DFT results

Formula	Symmetry	System	Functional	Remark	Result
indium(III) phosphide	-	vacancy-Sn pair (V_P–Sn_In), minimum-energy configuration at every charge state	DD-r2SCAN	-	P_min (q = 0), lowest principal value of the elastic dipole tensor P_ij (P > 0 for expansion) -13.5 eV; P_2 (q = 0), elastic dipole tensor eigenvalue with P_1 ≤ P_2 ≤ P_3 (positive for expansion) -6.3 eV; maximum eigenvalue of the elastic dipole tensor P_ij for q = 0 (positive = expansive) 1.5 eV
α-cristobalite SiO2(101) with 2.4 OSiMe3 and 2.4 OH per nm²	-	O atom (in C5H5F3O2; bonded to H and C; donating an H bond to O) of reacted trifluoroacetylacetone (enol) (turned into C6H8F3O2 (with CH3 from the slab, on Si)), coverage 0.61 per nm²	r2SCAN on r2SCAN+rVV10 geometries	one of several forms of this termination; other products may be lower	Q_Bader of O (ground state) -1.20 e; Bader charge of O with the core hole (hole charge included) -0.71 e; increase in the adsorbate's Bader electron population with the core hole (an overestimate of the charge transfer) 0.15
surface step SiI2N(C(CH3)(NCH3))(CH3)* → SiIN(C(CH3)(NCH3))(CH3)* + I* on the Ni/Si-terminated NiSi(010) surface (axes b < a < c)	-	-	optB88-vdW//rev-vdW-DF2	not checked against measurements	ΔE_rxn (species adsorbed separately) -0.54 eV
amorphous Ga-Zn mixed oxide with a molar Ga-to-Zn ratio of 1:1	-	O atom (bonded to 2 Ga and 2 Zn at 1.99 to 2.05 Å), defect-free, melt-quenched sample 4	LAK on r2SCAN geometries	such values missed their lab check; a learned potential made the glass; the sign means little, as η is near 1	¹⁷O QCC (C_Q) 2.38 MHz
bare Si0.5Ge0.5(100) in the p(2×2) buckled-dimer reconstruction	-	Pt atom (in C8H13Pt; bonded to 3 C, and to Ge of the surface) of reacted Pt(MeCp)Me3 (split into C8H13Pt (on Ge and Si) and CH3 (on Si)), 0.82 nm⁻² coverage	PBEsol ΔSCF on r2SCAN+rVV10 geometries	not checked against measurements; one random arrangement of the alloy; other products may be lower; less sure, as electrons probably drifted into a level that the hole pulls down; less sure for a transition metal in a compound	core-level Pt 4f7/2 binding-energy shift (relative to Pt bonded to 8 C in gaseous Pt(MeCp)Me3) -1.28 eV
amorphous In-Ga-Zn oxide (In:Ga:Zn = 3:2:1)	-	In atom (with a share of the trapped electrons; neighbours O at 2.16, 2.17, 2.21, 2.22 and 2.28 Å; nearest metal In at 2.92 Å; 4.47 Å from the defect) at interstitial H (charge -1; as a hydroxyl; nearest metals Ga at 2.3 Å, Ga at 2.5 Å, In at 2.6 Å, In at 3.1 Å and In at 3.2 Å)	HSE06 on r2SCAN geometries	such values missed their lab check, which had only other elements; a learned potential made the glass; metals trap two of the electrons, and in HSE06 such forms are almost never as stable as charge +1; includes a lasting rearrangement of the glass	¹¹⁵In nuclear quadrupole coupling constant (C_Q) -103 MHz; EFG asymmetry parameter η 0.70
amorphous In-Ga mixed oxide with a molar In-to-Ga ratio of 1:2	-	O atom (bonded to 1 In and 2 Ga at 1.83 to 2.17 Å), defect-free, melt-quenched sample 7	LAK on r2SCAN geometries	such values missed their lab check; a learned potential made the glass; the sign means little, as η is near 1	¹⁷O QCC (C_Q) -4.66 MHz
antipolar orthorhombic (Pbca) Hf0.5Zr0.5O2 with Al on 6.25% of the cation sites and Ta on 6.25% of the cation sites	-	clamped to the polar phase's (001) plane at 0% biaxial strain, in its own lowest orientation, one quasi-random Hf14Zr14Al2Ta2O64 cell	r2SCAN+rVV10	-	mean net Bader charge of Al 2.60 e; mean net Bader charge of Hf 2.73 e; mean net Bader charge of Zr 2.69 e; mean net Bader charge of Ta 3.04 e; mean net Bader charge of O -1.36 e
amorphous In-Zn oxide (In:Zn = 1:2)	-	Zn atom (bonded to 4 O at 1.94 to 2.02 Å), defect-free, quenched sample 6	LAK on r2SCAN geometries	such values missed their lab check; a learned potential made the glass; the sign means little, as η is near 1	QCC C_Q for Zn-67 21.7 MHz
amorphous InGaZnO_x (In/Ga/Zn molar ratio 1/1/4)	-	O atom (bonded to 4 Zn; 2.80 Å from the defect) at an O vacancy holding one H (charge -1; as H on metal; the missing O was bonded to 1 In and 2 Zn; nearest metals Zn at 1.6 Å, Zn at 1.8 Å, In at 1.8 Å, In at 2.8 Å and Zn at 2.8 Å)	r²SCAN	such values missed their lab check; a learned potential made the glass; metals trap two of the electrons, and in HSE06 such forms are almost never as stable as charge +1	¹⁷O QCC (C_Q) -3.22 MHz; EFG asymmetry parameter η 0.28
cubic scandium(III) oxide	Ia-3	Mg incorporated on the Sc sublattice, 6-fold O-coordinated Sc site, mean distance 2.12 Å, total magnetic moment 2 μB for q = +1 and 1 μB for q = 0	HSE	the same atoms are lower as another defect	configuration coordinate displacement ΔQ for the +1/0 transition 2.11 amu^½ Å; largest single-atom relaxation between charge states +1 and 0 0.21 angstrom
(2×2)-O_fcc/Ir(111) at θ_O = 0.25	-	surface Ir atom (bonded to 9 Ir, and to C and Cr of the adsorbate; 1.2 Å below the adsorbate-free surface's top heavy atom) beside reacted Cr(CO)6 (split into C4CrO4 (on Ir), CO2 (with O from the slab, with no bond to the surface) and CO (on Ir)), 0.98 nm⁻² coverage	RPBE ΔSCF on r2SCAN+rVV10 geometries	its lab check passed, but had no case like this; other products may be lower	Ir 4f7/2 core-level binding energy relative to E_F (calibrated against one experimental peak) 60.74 eV; Ir 4f7/2 CLS relative to the substrate component -0.07 eV
diffusion of germanium atoms through the body-centred cubic molybdenum lattice	-	-	RPBE	the same calculation in r2SCAN missed its lab check	relative energy of substitutional Ge, referenced to the most stable Ge state there 0.00 eV; energy of the Ge–vacancy complex on Mo sites above the most stable Ge configuration there 2.41 eV
monoclinic zirconium oxide	-	vacancy-Ge pair (V_O–Ge_Zr), charge -1, spin 1/2, on the O site with 3 Zr at a mean 2.09 Å, about C1 symmetry, nucleus: Ge with 2 O at 1.88 to 1.93 Å, part of the defect and with the most spin	HSE	the isotropic part lacks core polarization	⁷³Ge A-tensor principal component with the smallest absolute value -229 MHz; intermediate-magnitude principal value of the ⁷³Ge hyperfine tensor -232 MHz; ⁷³Ge principal hyperfine coupling constant (largest in magnitude) -300 MHz
the aqueous cleavage of the Si-H bond of SiH(GeH3)2-H (a cluster model of SiGe) by acid hydrolysis with H3O⁺	-	3 further explicit waters, etchant at 1 mol/L, direct path with no adduct	PBE0-D3(BJ)/SMD//B3LYP-D4	this method missed its lab check; the change with temperature is unreliable; probably too high, as the hydronium must stay beside the bond	log10 k (Eyring, per bond, k in s⁻¹, 80 °C, 1 M etchant) -7.7; log10 k (Eyring, per bond, k in s⁻¹, 160 °C, 1 M etchant) -5.5
amorphous form of ZrF4	-	top Zr atom (originally bonded to 6 F) carrying 2 py (py = pyridine), 1.39 nm² slab cell	r2SCAN+rVV10	one site of one small amorphous model	Bader charge of the Zr atom 2.83 e; Q_Bader(ligands, total) 0.31 e; outward displacement Δz of the zirconium atom -0.04 angstrom; shortest bond length between the Zr atom and the surface 2.11 angstrom; CN of Zr to the surface (remaining bonds, excluding ligands) 5